Computed values

Calculations on vanadium in an interstitial position in diamond cubic elemental silicon (charge 0, spin 5/2, about Td symmetry, nucleus: Si with 4 Si at 2.31 to 2.35 Å, 4.8 Å from the atom with the most spin, mean of 4 alike) with r2SCAN on HSE06 geometries (remark: the ground state is unsure) yield an integrated spin magnetization in the atom's Voronoi volume of 0.017 electrons.